| Compound | Space group | Case | Functional | Remark | Mean density of states in a window of roughly ±0.4 eV centred on E$_{F}$ [states/eV per atom] |
|---|---|---|---|---|---|
| Ta2W2Se5Te3 | P3m1 | -2.25% biaxial strain in the (0001) plane, other dimensions held | PBE+D3(BJ) | doubtful: the average over energy may be far from the value at the Fermi level itself, and can even change the other way | 0.445 |
| orthorhombic tungsten molybdenum rhenium sulfide (W$_{2}$MoReS$_{8}$) | Pmm2 | under biaxial strain of +1.5% in the (010) plane, other dimensions fixed | PBE+D3(BJ) | - | 0.240 |
| TaHfW2N4 | Pmm2 | Pmm2 order with 22% unlike pairs | rSCAN | - | 0.262 |
| ReNb3S4Se4 | P3m1, no. 156 | - | rev-vdW-DF2 | - | 0.686 |